Simulation summary

1. FLuO [F-43m]: r2SCAN volume 12.3 Å³/atom
2. Be2C4Hf3 [R-3m]: r2SCAN volume 10.7 Å³/atom